individual Sb atom on the (110) surface of Mo by r2SCAN+rVV10 → distance to the nearest Mo atom (at the easiest hop's saddle) 2.68 Å, height above the clean surface's outermost atom (at the easiest hop's saddle) 2.24 Å, Bader charge (at the easiest hop's saddle) -0.34 e, magnitude of its Hirshfeld spin moment (at the easiest hop's saddle) 0.00 μB
Au diffusion along the Σ5(310)[001] STGB in fcc Cu by r²SCAN (remark: this method missed its lab check) → energy of the substitutional Au above the most stable state of Au there 0.00 eV, energy of the pair of substitutional Au and a vacancy on Cu sites above the most stable state of Au there 0.65 eV, energy of the Au interstitial or interstitialcy above the most stable state of Au there 0.28 eV
the gas-phase dissociative electron attachment e⁻ + InMe2Et → InMeEt⁻ + CH3 by B2GP-PLYP-D3(BJ)//ωB97X-D3(BJ) (remark: not checked against measurements) → thermochemical threshold energy at 0 K 1.36 eV
abstraction SiH₂Cl₂(g) + H(g) → SiH₂Cl(g) + HCl(g) by ωB97X-D3(BJ) → activation entropy at 298 K and 1 bar (from separated reactants, doublet path) -86.6 J/(mol K), zero-point contribution to the activation enthalpy (from separated reactants, doublet path) 8.7 kJ/mol
the third transition state in the aqueous cleavage of the Si-O bond of Si(OH)2-O in the ring Si(OH)2O(SiH2O) (a cluster model of strained SiO2) by acid hydrolysis with H3O⁺, 3 further explicit waters, etchant at 1 mol/L, associative path; at this point: Si-O breaks and 3 H transfers by B3LYP-D4/C-PCM → Si-O distance (bond to the leaving group) 1.814 Å, magnitude of the imaginary frequency 409 cm-1
La₂Cu₂In (P4/mbm), r2SCAN lattice parameters and atomic positions by r2SCAN + Boltzmann transport with a constant mean free path (remark: this method missed its lab check; the mean Hall coefficient's sign depends on the scattering that is assumed; the bands' parts of the mean Hall coefficient nearly cancel, so unequal scattering could change even its sign) → ordinary weak-field Hall coefficient at 295 K (negative if electron-like) (field along a) 0.447 ×10⁻¹⁰ m³/C, ordinary weak-field Hall coefficient at 295 K (negative if electron-like) (field along c) 2.58 ×10⁻¹⁰ m³/C, ordinary weak-field Hall coefficient at 295 K (negative if electron-like) (averaged over directions) 1.16 ×10⁻¹⁰ m³/C
gaseous Rh(MeCp)2, name: bis(methylcyclopentadienyl)rhodium by binary-encounter-Bethe (BEB) theory on Hartree-Fock orbitals with an ωB97M-V threshold (remark: not checked against measurements; Hartree-Fock's electronic state may differ from DFT's) → total electron-impact ionization cross section at 50 eV 31.0 Å², total electron-impact ionization cross section at 70 eV 32.8 Å², total electron-impact ionization cross section at 100 eV 31.9 Å², total electron-impact ionization cross section at 200 eV 25.5 Å², total electron-impact ionization cross section at 500 eV 15.0 Å², total electron-impact ionization cross section at 1000 eV 9.12 Å²
Mo₅Ge₃C (P6₃/mcm), r2SCAN lattice parameters and atomic positions by LAK → product ρλ of resistivity and mean free path (constant mean free path, along a) 26.2 ×10⁻¹⁶ Ω m², product ρλ of resistivity and mean free path (constant mean free path, along c) 8.89 ×10⁻¹⁶ Ω m², product ρλ of resistivity and mean free path (constant mean free path, from the conductivity's mean over directions) 15.9 ×10⁻¹⁶ Ω m²
amorphous SiO₂ with 4.1 OH/nm², reaction O-H* + Hf(NO3)4 → O-Hf(NO3)3* + HNO3 at a full inhibitor layer of acetic acid (bound by AcOH + OH* → C2H3O2* + H2O; 3.4 per nm²), less one molecule per cell,, lateral cell area: 1.45 nm² by r2SCAN+rVV10 (remark: not checked against measurements; one patch of a glass that a learned potential made; the slab has a lower form) → transition-state energy (relative to the separated reactants) -0.63 eV, activation barrier (from the adsorbed state) 0.86 eV, shift of the transition-state energy by the inhibitor (inhibited less uninhibited surface, each at its best site) -0.13 eV, reaction energy (from the separated reactants to the adsorbed products) -0.66 eV, reaction energy (from the separated reactants to the separated products) -0.03 eV
formation of trigonal-bipyramidal [HfCl₂(OH)₃]⁻(aq) from octahedral [HfCl₂(OH)₃(H₂O)]⁻(aq) (both singlets), reaction balanced with liquid water by LC-ωPBE-D3(BJ)/SMD//B3LYP-D4 with no outer waters (remark: not checked against measurements) → standard Gibbs energy change at 25 °C 18.3 kJ/mol
the gas-phase abstraction Pt(CH3)2(cod) + CH3 → Pt(CH2)(CH3)(cod) + CH4, cod: 1,5-cyclooctadiene by ωB97X-D3(BJ) → C-H distance (reacting bond in the first reactant) 1.10 Å, C-H Mayer bond order (reacting bond in the first reactant) 0.96, Hirshfeld charge on the Pt in the first reactant 0.36 e, Hirshfeld charge on the C at the reaction site in the first reactant -0.27 e
isolated neutral Sc–W atom pair, projectile: Sc, target: W at rest, energy: lab frame, scattering: classical, potential: repulsive part, state: lowest found by scalar-relativistic r2SCAN (remark: not checked against measurements) → nuclear stopping cross section (at 124 eV) 159 eV Å², nuclear stopping cross section (at 373 eV) 307 eV Å², nuclear stopping cross section (at 1245 eV) 577 eV Å², nuclear stopping cross section (at 3734 eV) 919 eV Å²
GaN(0001), with three Cl for every four top Ga atoms, etch step *GaCl + *N + HF(g) + HF(g) → *GaCl-F + *N-H + HF(g) (HF splitting its H-F bond over GaCl and N, with a second HF as the proton's relay), starting geometry around one N atom: N-Ga bonds of 1.93, 1.94, 1.95 and 1.98 Å, in a cell of 1.05 nm² by RPBE//r2SCAN+rVV10 (remark: not checked against measurements; a higher saddle may lie on the way; other bonds change too; the polar slab has an unscreened field; the saddle covers only a later part of the step) → activation barrier (from the adsorbed state) 1.95 eV, transition-state energy (relative to the separated reactants) 2.25 eV, overall barrier (largest rise from any state to a later one, desorption included) 2.25 eV
NaHg2 (P6/mmm), r2SCAN structure by LAK (remark: the lattice has imaginary phonons at 295 K in one or more functionals) → product ρλ of resistivity and mean free path (constant mean free path, along a) 15.3 ×10⁻¹⁶ Ω m², product ρλ of resistivity and mean free path (constant mean free path, along c) 11.0 ×10⁻¹⁶ Ω m², product ρλ of resistivity and mean free path (constant mean free path, from the conductivity's mean over directions) 13.5 ×10⁻¹⁶ Ω m²
one Cr atom on free-standing pristine monolayer 1H-WSe2, at the transition state for passing through by r2SCAN+rVV10 → distance from the sheet's mid-plane 1.50 Å, Bader charge of Cr 0.88 e, Hirshfeld moment of Cr 2.70 μB, net spin moment 2 μB, shortest Cr-Se distance 2.25 Å, shortest Cr-W distance 2.35 Å
gaseous Zr(NMe2)2(OH), name: bis(dimethylamido)(hydroxo)zirconium by r2SCAN-D4//ωB97X-D3(BJ) (remark: not checked against measurements) → vertical ionization energy 5.59 eV, adiabatic ionization energy 5.49 eV, vertical electron affinity -0.02 eV, adiabatic electron affinity 0.12 eV, anion vertical detachment energy 0.28 eV
gas-phase oxidative addition of CH₃OH to Ru(C₆H₆) to form RuH(C₆H₆)(CH₃O) by PW6B95-D3(BJ)//ωB97X-D3(BJ) (ωB97X-V for some structures) (remark: the same calculation in ωB97M-V missed its lab check on activation energies) → activation enthalpy at 298 K (from separated reactants, singlet path) 0.0 kJ/mol
gas-phase dissociation F2 → F + F, parent molecule: fluorine by ωB97M-V//ωB97X-D3(BJ) (remark: not checked against measurements) → bond dissociation energy at 0 K 1.54 eV
polar orthorhombic (Pca21) ZrO₂ with La on 12.5% of the cation sites and compensating vacancies on 3.12% of the O sites, with the dopants filling adjacent cation planes in turn, normal to the polar phase's b axis, polar–spacer layer exchange pathway, uniform ferroelectric switching in a Zr₂₈La₄O₆₂ supercell at zero stress by GGA-PBEsol (remark: not checked against measurements) → switching barrier 36.3 meV per formula unit, energy of the reversed state relative to the start, with the dopants left in place 29.1 meV per formula unit, spontaneous polarization (half the charge switched along c) 38.3 μC/cm²
hydroxylated m-HfO₂(1̄11) slab with 2.3 singly coordinated and 2.3 bridge-bonded OH groups per nm² of surface, N atom (in C6H18HfN3; bonded to 2 C and Hf, and to Hf of the surface; one of 2 alike) of the adsorbed product of the step O-H* + HfCp(NMe2)3 → O-Hf(NMe2)3* + CpH, at a coverage of 0.76/nm² by r2SCAN+rVV10 (remark: the product may have lower forms) → shortest bond length N-C 1.47 Å, longest bond length N-C 1.48 Å, bond length N-Hf 2.17 Å, bond length N-Hf (to the surface) 2.35 Å, height above the adsorbate-free surface's top heavy atom 0.6 Å
interstitial H at the coincidence interface of Si-terminated CoSi2(111) with two sheets of graphene, 1 solute per 1.10 nm², 3:7 surface-cell coincidence, twist 10.9°, graphene strain 0.1% and 0.1% by rev-vdW-DF2 (remark: not checked against measurements; an idealized interface, with no sites tried inside the graphene) → segregation energy from an interstitial site in bulk CoSi2 (negative if bound) (most stable site) -1.25 eV
gas-phase dissociation iPr-fmd → (CH3)2CHNCH + NiPr, parent molecule: the neutral radical of the N,N'-diisopropylformamidinato ligand by r2SCAN-D4//ωB97X-D3(BJ) (remark: not checked against measurements) → bond dissociation energy at 0 K 3.58 eV
Al(N(CH3)2)(acac) adsorbed on Al/Sc-terminated Al3Sc(111), acac: acetylacetonate by rev-vdW-DF2 (remark: this method missed its lab check) → formation energy (against Al(s), CH4(g), H2O(g), NH3(g) and H2(g)) 3.60 eV
clean Ru(0001) surface, reaction Hf(NMe2)4 → Hf(NMe2)3* + NMe2* (Hf(NMe2)4 = tetrakis(dimethylamido)hafnium) at a full inhibitor layer of methoxytrimethylsilane (bound by SiMe3(OMe) → SiC4H11O* + ½ H2; 2.5 per nm²), 1.57 nm² surface unit cell, gas-phase pressure of 10 Pa by transition-state theory on optB88-vdW//r2SCAN+rVV10 (remark: not checked against measurements; from a constrained structure, not a true saddle; the inhibitors move aside, over an unknown barrier; with estimated vibrations) → log10 of the rate constant of the reaction from the adsorbed state in s⁻¹ (250 °C) -3.0
amorphous InGaZnO4 (cooled at 270 K/ps), Zn atom (bonded to 4 O; to 3 O without the defect; 2.83 Å from the defect) at interstitial H (charge -1; as a hydroxyl; nearest metals Zn at 2.6 Å, Zn at 2.7 Å, Zn at 2.8 Å, In at 2.9 Å and In at 3.3 Å) by HSE06 on r2SCAN geometries (remark: such values missed their lab check; a learned potential made the glass; metals trap two of the electrons, and in HSE06 such forms are almost never as stable as charge +1; includes a lasting rearrangement of the glass) → quadrupole coupling C_Q of ⁶⁷Zn -34.9 MHz
WSi₂ (I4/mmm), Sc replacing W at a stacking fault with (110) fault plane, 1/4[11̄1] translation across the fault plane by RPBE on r2SCAN geometries (remark: not checked against measurements) → segregation energy (on the site nearest the fault plane, negative if bound) -0.431 eV
CH₃O adlayer on the Si-terminated HfSi(210) surface (b < c < a), simulation cell of 1.07 nm² in the surface plane by r2SCAN+rVV10//rev-vdW-DF2 (remark: not checked against measurements; the surface itself rearranges; lies above a mixture of thinner and denser layers in rev-vdW-DF2; may be far too high, as forms that rebuild the surface were set aside) → mean formation energy per adsorbate (13.1 per nm², against CH4(g), H2O(g) and H2(g)) 0.80 eV
Cu⁺ + C₂H₄ + 2e⁻ product channel in the electron ionization of gas-phase Cu(C₂H₄) by B2GP-PLYP-D3(BJ)//ωB97X-D3(BJ) (remark: not checked against measurements) → thermochemical threshold energy at 0 K 8.05 eV
the reaction Mo((CH3)3CN)2(N(CH3)2)(NH3)* → Mo((CH3)3CN)2(N(CH3)2)(NH2)* + H* on Mo/N-terminated β-Mo2N(001) by r2SCAN+rVV10//rev-vdW-DF2 (remark: the same calculation in rev-vdW-DF2 missed its lab check; the program warned about an electronic state; only an estimate, as no saddle converged) → activation barrier from the adsorbed reactant 0.52 eV
4H-SiC (P6₃mc), Mnᵢ defect, 4H host, 1×10²⁰ defects per cm³ in charge state +1, single-mode RTA at 300 K, scattering by free electrons and holes omitted by HSE06 (partly with r2SCAN force constants) + T-matrix and Boltzmann transport (remark: the same calculation in r2SCAN missed its lab check on dopants that give free carriers; the defect's scattering is probably a little low) → phonon frequency (below which 50% of the heat is carried) 3.2 THz, phonon mean free path (below which 50% of the heat is carried) 1100 nm
freestanding (110)-oriented Hf₀.₅Zr₀.₅O₂ thin film 8 cation layers thick, cut from the ferroelectric orthorhombic Pca2_1 phase, c as the polar axis, Hf layers alternating with Zr layers, each surface carrying 2 adsorbed H₂O per 37 Å² by LDA on r2SCAN+rVV10 geometries (remark: the same calculation in r2SCAN+rVV10 missed its lab check) → surface energy (mean of both faces, relative to the crystal and free H2O at 0 K) -0.02 J/m2, energy change from the bare film (per H2O taken up, negative if favorable) -2.072 eV
3-atomic-layer Ta-terminated rock-salt TaN(111) interlayer between two C11b-type MoSi₂(110) slabs, bottom-to-top order, 3:7:3 commensurate interface supercell (surface cells per layer), max. strain 3.3%, layer-to-layer twist of close-packed rows 19°, then 19° by r²SCAN (remark: an idealized interface) → net Bader charge per area of the lower MoSi2 -3.6 e/nm², net Bader charge per area of the TaN 7.3 e/nm², net Bader charge per area of the upper MoSi2 -3.7 e/nm²